Relaxed structures from a DFT study of HI adsorbed on Rh(111) precovered with 7.0 Cl per nm²

They can include metastable forms and reference structures, such as a clean host or a free molecule. Learned potentials proposed many of the starting structures, and made any amorphous part.

A slab (Cl7HIRh64), relaxed in rev-vdW-DF2 with the first 32 atoms held:
73
Lattice="10.7803 0 0 -5.3901 9.336 0 0 0 25" pbc="T T F"
Rh 0 1.556 6
Rh 2.695 1.556 6
Rh 5.39 1.556 6
Rh 8.085 1.556 6
Rh -1.347 3.89 6
Rh 1.347 3.89 6
Rh 4.043 3.89 6
Rh 6.738 3.89 6
Rh -2.695 6.224 6
Rh 0 6.224 6
Rh 2.695 6.224 6
Rh 5.39 6.224 6
Rh -4.043 8.558 6
Rh -1.348 8.558 6
Rh 1.348 8.558 6
Rh 4.043 8.558 6
Rh 1.347 0.778 8.2
Rh 4.043 0.778 8.2
Rh 6.738 0.778 8.2
Rh 9.433 0.778 8.2
Rh 0 3.112 8.2
Rh 2.695 3.112 8.2
Rh 5.39 3.112 8.2
Rh 8.085 3.112 8.2
Rh -1.347 5.446 8.2
Rh 1.347 5.446 8.2
Rh 4.043 5.446 8.2
Rh 6.738 5.446 8.2
Rh -2.695 7.78 8.2
Rh 0 7.78 8.2
Rh 2.695 7.78 8.2
Rh 5.39 7.78 8.2
Rh 9.429 2.333 10.336
Rh 5.389 4.661 10.347
Rh 2.696 0.009 10.38
Rh 8.07 0.008 10.362
Rh 1.342 2.328 10.363
Rh 4.044 2.338 10.396
Rh 6.734 2.338 10.398
Rh -2.686 4.676 10.359
Rh 0.004 4.669 10.399
Rh 2.686 4.671 10.351
Rh -1.348 6.999 10.408
Rh 1.34 7.001 10.393
Rh 4.04 7.006 10.352
Rh 6.73 7.002 10.39
Rh -0.008 9.328 10.42
Rh 5.388 9.325 10.407
Rh -0.023 1.542 12.527
Rh 2.676 1.567 12.547
Rh 8.083 1.572 12.526
Rh -1.332 3.881 12.529
Rh 4.063 3.882 12.514
Rh 6.748 3.889 12.537
Rh -2.692 6.185 12.548
Rh 2.669 6.211 12.51
Rh 5.382 6.25 12.518
Rh 5.4 1.563 12.604
Rh 1.341 3.873 12.551
Rh 0.007 6.216 12.586
Rh -4.059 8.564 12.568
Rh -1.359 8.57 12.574
Rh 1.339 8.565 12.563
Rh 4.037 8.568 12.56
Cl 9.441 2.31 14.439
Cl 4.032 5.438 14.386
Cl 7.357 5.035 14.54
Cl -2.739 8.462 14.542
Cl 2.68 8.505 14.55
Cl 2.034 2.684 14.596
Cl 0.094 6.014 14.851
I 5.509 1.576 15.268
H 3.989 2.263 15.432

A slab (Cl7HIRh64), relaxed in rev-vdW-DF2 with the first 32 atoms held:
73
Lattice="10.7803 0 0 -5.3901 9.336 0 0 0 25" pbc="T T F"
Rh 0 1.556 6
Rh 2.695 1.556 6
Rh 5.39 1.556 6
Rh 8.085 1.556 6
Rh -1.347 3.89 6
Rh 1.347 3.89 6
Rh 4.043 3.89 6
Rh 6.738 3.89 6
Rh -2.695 6.224 6
Rh 0 6.224 6
Rh 2.695 6.224 6
Rh 5.39 6.224 6
Rh -4.043 8.558 6
Rh -1.348 8.558 6
Rh 1.348 8.558 6
Rh 4.043 8.558 6
Rh 1.347 0.778 8.2
Rh 4.043 0.778 8.2
Rh 6.738 0.778 8.2
Rh 9.433 0.778 8.2
Rh 0 3.112 8.2
Rh 2.695 3.112 8.2
Rh 5.39 3.112 8.2
Rh 8.085 3.112 8.2
Rh -1.347 5.446 8.2
Rh 1.347 5.446 8.2
Rh 4.043 5.446 8.2
Rh 6.738 5.446 8.2
Rh -2.695 7.78 8.2
Rh 0 7.78 8.2
Rh 2.695 7.78 8.2
Rh 5.39 7.78 8.2
Rh 5.381 0.009 10.372
Rh 8.067 0.001 10.376
Rh -1.342 2.324 10.389
Rh 1.344 2.339 10.369
Rh 4.035 2.344 10.413
Rh 6.743 2.323 10.402
Rh -2.696 4.675 10.366
Rh -0.017 4.671 10.376
Rh 2.694 4.663 10.354
Rh 5.405 4.656 10.371
Rh -1.338 6.996 10.38
Rh 1.352 6.995 10.376
Rh 4.035 7.009 10.365
Rh 6.727 7.006 10.368
Rh -5.382 9.332 10.383
Rh -2.68 9.334 10.389
Rh 0.027 1.564 12.538
Rh -1.377 3.899 12.545
Rh 1.326 3.895 12.532
Rh 4.045 3.888 12.534
Rh 6.753 3.894 12.545
Rh -2.72 6.24 12.543
Rh 2.694 6.24 12.509
Rh 5.385 6.243 12.514
Rh -4.045 8.524 12.548
Rh -1.335 8.58 12.531
Rh 1.327 8.565 12.54
Rh 8.082 1.511 12.558
Rh 2.683 1.587 12.565
Rh 5.36 1.603 12.621
Rh -0.007 6.173 12.558
Rh 4.017 8.56 12.551
Cl 4.078 5.486 14.428
Cl 1.355 1.448 14.543
Cl 8.06 3.807 14.542
Cl -0.02 8.128 14.517
Cl 8.764 0.266 14.567
Cl 0.693 4.897 14.571
Cl -3.451 7.314 14.554
I 5.152 1.798 15.316
H 5.001 3.435 15.509

A slab (Cl7HIRh64), relaxed in rev-vdW-DF2 with the first 32 atoms held:
73
Lattice="10.7803 0 0 -5.3901 9.336 0 0 0 25" pbc="T T F"
Rh 0 1.556 6
Rh 2.695 1.556 6
Rh 5.39 1.556 6
Rh 8.085 1.556 6
Rh -1.347 3.89 6
Rh 1.347 3.89 6
Rh 4.043 3.89 6
Rh 6.738 3.89 6
Rh -2.695 6.224 6
Rh 0 6.224 6
Rh 2.695 6.224 6
Rh 5.39 6.224 6
Rh -4.043 8.558 6
Rh -1.348 8.558 6
Rh 1.348 8.558 6
Rh 4.043 8.558 6
Rh 1.347 0.778 8.2
Rh 4.043 0.778 8.2
Rh 6.738 0.778 8.2
Rh 9.433 0.778 8.2
Rh 0 3.112 8.2
Rh 2.695 3.112 8.2
Rh 5.39 3.112 8.2
Rh 8.085 3.112 8.2
Rh -1.347 5.446 8.2
Rh 1.347 5.446 8.2
Rh 4.043 5.446 8.2
Rh 6.738 5.446 8.2
Rh -2.695 7.78 8.2
Rh 0 7.78 8.2
Rh 2.695 7.78 8.2
Rh 5.39 7.78 8.2
Rh 5.387 0.011 10.367
Rh 8.069 0.009 10.396
Rh 10.769 0 10.367
Rh -1.34 2.331 10.371
Rh 1.343 2.345 10.373
Rh 4.022 2.346 10.399
Rh 6.726 2.331 10.366
Rh -2.701 4.678 10.375
Rh -0.023 4.681 10.402
Rh 2.683 4.666 10.372
Rh 5.398 4.662 10.373
Rh -1.359 7.003 10.376
Rh 1.354 6.997 10.371
Rh 4.037 7.012 10.367
Rh 6.714 7.016 10.411
Rh -2.686 9.332 10.373
Rh 8.071 1.531 12.533
Rh -0.013 1.561 12.516
Rh 2.704 1.581 12.548
Rh -1.345 3.909 12.548
Rh 4.026 3.87 12.548
Rh 6.726 3.896 12.52
Rh -0.015 6.213 12.548
Rh 2.684 6.232 12.516
Rh 5.392 6.241 12.547
Rh -4.056 8.547 12.547
Rh -1.358 8.565 12.52
Rh 1.362 8.583 12.533
Rh 5.356 1.576 12.567
Rh 1.305 3.914 12.581
Rh -2.729 6.244 12.618
Rh 4.012 8.575 12.577
Cl 1.327 0.779 14.389
Cl 8.053 3.05 14.389
Cl 4.032 5.463 14.389
Cl 0.037 7.84 14.389
Cl 4.833 1.879 14.785
Cl 0.758 4.231 14.809
Cl 3.618 8.803 14.828
I -3.074 6.442 15.283
H -1.698 5.656 15.756

A slab (Cl7HIRh64), relaxed in rev-vdW-DF2 with the first 32 atoms held:
73
Lattice="10.7803 0 0 -5.3901 9.336 0 0 0 25" pbc="T T F"
Rh 0 1.556 6
Rh 2.695 1.556 6
Rh 5.39 1.556 6
Rh 8.085 1.556 6
Rh -1.347 3.89 6
Rh 1.347 3.89 6
Rh 4.043 3.89 6
Rh 6.738 3.89 6
Rh -2.695 6.224 6
Rh 0 6.224 6
Rh 2.695 6.224 6
Rh 5.39 6.224 6
Rh -4.043 8.558 6
Rh -1.348 8.558 6
Rh 1.348 8.558 6
Rh 4.043 8.558 6
Rh 1.347 0.778 8.2
Rh 4.043 0.778 8.2
Rh 6.738 0.778 8.2
Rh 9.433 0.778 8.2
Rh 0 3.112 8.2
Rh 2.695 3.112 8.2
Rh 5.39 3.112 8.2
Rh 8.085 3.112 8.2
Rh -1.347 5.446 8.2
Rh 1.347 5.446 8.2
Rh 4.043 5.446 8.2
Rh 6.738 5.446 8.2
Rh -2.695 7.78 8.2
Rh 0 7.78 8.2
Rh 2.695 7.78 8.2
Rh 5.39 7.78 8.2
Rh 2.692 0.007 10.367
Rh 8.081 0.016 10.369
Rh 10.759 0.001 10.37
Rh -1.344 2.346 10.405
Rh 1.349 2.334 10.368
Rh 4.035 2.331 10.365
Rh 6.725 2.339 10.383
Rh 0.002 4.661 10.375
Rh 2.698 4.685 10.371
Rh 5.393 4.655 10.405
Rh 8.083 4.67 10.379
Rh -4.036 7.011 10.377
Rh -1.364 7.003 10.404
Rh 1.335 6.996 10.373
Rh 4.054 6.998 10.371
Rh 0.009 9.324 10.369
Rh 5.384 1.534 12.54
Rh 2.69 1.558 12.507
Rh 1.361 3.903 12.543
Rh -0.008 6.223 12.544
Rh 2.705 6.221 12.527
Rh 5.397 6.223 12.544
Rh -4.066 8.569 12.543
Rh 1.338 8.551 12.525
Rh 4.035 8.574 12.523
Rh -0.019 1.553 12.557
Rh 8.078 1.566 12.556
Rh 6.712 3.846 12.566
Rh -1.298 3.894 12.56
Rh 4.042 3.91 12.558
Rh -2.726 6.27 12.565
Rh -1.338 8.549 12.552
Cl 2.685 7.787 14.409
Cl 0.836 0.518 14.507
Cl 4.485 0.462 14.516
Cl 2.731 3.661 14.513
Cl -0.701 5.198 14.546
Cl 6.626 6.137 14.549
Cl 7.48 2.632 14.576
H -1.387 2.634 16.253
I -0.271 2.625 17.446

A slab (Cl7HIRh64), relaxed in rev-vdW-DF2 with the first 32 atoms held:
73
Lattice="10.7803 0 0 -5.3901 9.336 0 0 0 25" pbc="T T F"
Rh 0 1.556 6
Rh 2.695 1.556 6
Rh 5.39 1.556 6
Rh 8.085 1.556 6
Rh -1.347 3.89 6
Rh 1.347 3.89 6
Rh 4.043 3.89 6
Rh 6.738 3.89 6
Rh -2.695 6.224 6
Rh 0 6.224 6
Rh 2.695 6.224 6
Rh 5.39 6.224 6
Rh -4.043 8.558 6
Rh -1.348 8.558 6
Rh 1.348 8.558 6
Rh 4.043 8.558 6
Rh 1.347 0.778 8.2
Rh 4.043 0.778 8.2
Rh 6.738 0.778 8.2
Rh 9.433 0.778 8.2
Rh 0 3.112 8.2
Rh 2.695 3.112 8.2
Rh 5.39 3.112 8.2
Rh 8.085 3.112 8.2
Rh -1.347 5.446 8.2
Rh 1.347 5.446 8.2
Rh 4.043 5.446 8.2
Rh 6.738 5.446 8.2
Rh -2.695 7.78 8.2
Rh 0 7.78 8.2
Rh 2.695 7.78 8.2
Rh 5.39 7.78 8.2
Rh 5.396 0.011 10.395
Rh 8.08 0.015 10.373
Rh -1.34 2.334 10.362
Rh 1.349 2.342 10.366
Rh 4.032 2.325 10.376
Rh 6.732 2.337 10.367
Rh -0.02 4.672 10.369
Rh 2.705 4.671 10.366
Rh 5.397 4.682 10.367
Rh 8.07 4.674 10.4
Rh -4.046 7.011 10.418
Rh -1.343 7 10.411
Rh 1.34 7.012 10.36
Rh 4.033 7.002 10.387
Rh -2.691 9.32 10.369
Rh 5.384 9.324 10.372
Rh 0.003 1.567 12.51
Rh 2.692 1.569 12.527
Rh 8.112 1.581 12.539
Rh -1.35 3.882 12.548
Rh 1.354 3.878 12.523
Rh 4.027 3.896 12.526
Rh 6.731 3.925 12.522
Rh -0.017 6.217 12.535
Rh 2.709 6.214 12.514
Rh -4.051 8.54 12.544
Rh 4.026 8.572 12.549
Rh 5.384 1.528 12.563
Rh -2.687 6.231 12.633
Rh 5.376 6.248 12.591
Rh -1.319 8.55 12.555
Rh 1.357 8.59 12.554
Cl 1.335 0.791 14.403
Cl 5.348 3.183 14.39
Cl 1.306 5.354 14.42
Cl 2.705 8.622 14.529
Cl 8.904 2.709 14.55
Cl -0.768 9.151 14.724
Cl 5.108 6.407 14.887
I -2.647 6.182 15.316
H -1.003 6.072 15.517

A slab (Cl7HIRh64), relaxed in rev-vdW-DF2 with the first 32 atoms held:
73
Lattice="10.7803 0 0 -5.3901 9.336 0 0 0 25" pbc="T T F"
Rh 0 1.556 6
Rh 2.695 1.556 6
Rh 5.39 1.556 6
Rh 8.085 1.556 6
Rh -1.347 3.89 6
Rh 1.347 3.89 6
Rh 4.043 3.89 6
Rh 6.738 3.89 6
Rh -2.695 6.224 6
Rh 0 6.224 6
Rh 2.695 6.224 6
Rh 5.39 6.224 6
Rh -4.043 8.558 6
Rh -1.348 8.558 6
Rh 1.348 8.558 6
Rh 4.043 8.558 6
Rh 1.347 0.778 8.2
Rh 4.043 0.778 8.2
Rh 6.738 0.778 8.2
Rh 9.433 0.778 8.2
Rh 0 3.112 8.2
Rh 2.695 3.112 8.2
Rh 5.39 3.112 8.2
Rh 8.085 3.112 8.2
Rh -1.347 5.446 8.2
Rh 1.347 5.446 8.2
Rh 4.043 5.446 8.2
Rh 6.738 5.446 8.2
Rh -2.695 7.78 8.2
Rh 0 7.78 8.2
Rh 2.695 7.78 8.2
Rh 5.39 7.78 8.2
Rh -1.345 7.004 10.343
Rh 2.69 9.332 10.348
Rh 2.688 0.005 10.405
Rh 5.374 0.004 10.359
Rh 1.335 2.334 10.374
Rh 4.039 2.337 10.4
Rh 6.735 2.336 10.375
Rh 9.429 2.337 10.355
Rh -2.697 4.677 10.351
Rh 0.011 4.667 10.408
Rh 2.702 4.67 10.419
Rh 5.392 4.674 10.407
Rh 1.346 7.009 10.401
Rh 4.032 7.004 10.397
Rh 6.735 6.999 10.353
Rh 5.389 9.334 10.356
Rh 5.37 1.549 12.54
Rh 0.01 1.557 12.533
Rh 8.078 1.557 12.492
Rh -1.354 3.908 12.549
Rh 6.759 3.905 12.545
Rh -2.681 6.231 12.505
Rh -4.035 8.537 12.547
Rh 4.015 8.543 12.515
Rh -1.374 8.565 12.537
Rh 2.677 1.552 12.57
Rh 1.34 3.887 12.572
Rh 4.093 3.895 12.591
Rh 0.004 6.22 12.556
Rh 2.679 6.241 12.598
Rh 5.395 6.231 12.551
Rh 1.315 8.574 12.563
Cl 9.396 0.711 14.396
Cl -1.296 7.034 14.435
Cl 1.653 2.497 14.52
Cl 8.094 3.868 14.534
Cl 6.074 7.359 14.542
Cl 6.023 0.537 14.552
Cl 4.607 3.844 15.022
I 2.316 6.486 15.188
H 3.722 4.883 15.326
